According to PET-OMAD-S (machine-learned potential), CaLaSbTe (No. 160) has a V/N of 33 Å³/atom.

At the GGA-PBEsol level, TiHf3Mo2C3 (No. 156) shows a V/N of 14 Å³/atom.